First-principles data

[HSE06+D3] AgSi2BP4 (space group I-42m): volume = 16 Å³ per atom
[AMSET without the carriers' screening of phonons (r2SCAN's bands fitted to HSE06's, with spin-orbit coupling)] Ba3C4N2 (space group P21/c), temperature: 900, bands: hse06, carriers: electrons, doping: 19: Seebeck coefficient with 10¹⁹ electrons per cm³ at 900 K by AMSET = -593 μV/K, peak power factor with electrons at 900 K by AMSET = 4.3 μW/(cm K²), peak power factor with electrons at 900 K by AMSET along the best axis = 6.0 μW/(cm K²), ratio of the best axis's peak power factor with electrons at 900 K by AMSET to the worst axis's at that doping = 3.5, peak figure of merit with electrons at 900 K for an assumed lattice = 0.34
[G0W0@r2SCAN] tetragonal Ta2Ti2Sr3KO12 (space group P4/mmm): narrowing of the bands at the Fermi level by G0W0 from r2SCAN = 7 %, occupied bandwidth by G0W0 from r2SCAN = 0.57 eV, quasiparticle weight Z at the Fermi level by G0W0 from r2SCAN = 0.59
[DFT-r2SCAN] orthorhombic LaBO3 (space group Cmcm): formation energy = -3.3 eV per atom